Simulation summary

With RPBE, we obtain for Mg diffusion along the coincidence interface of Cu(111) with C-terminated 3C-SiC(-1-1-1) (periodic interface cell with 13:9 surface cells, 13.9° between the lattices, SiC strain -1.4% × -1.4%) (remark: the same calculation in r2SCAN missed its lab check; an idealized interface) a migration barrier of the pair of substitutional Mg and a vacancy on Cu sites (along [-101]) of 0.77 eV and a migration barrier of the pair of substitutional Mg and a vacancy on Cu sites (along [1-21]) of 0.77 eV.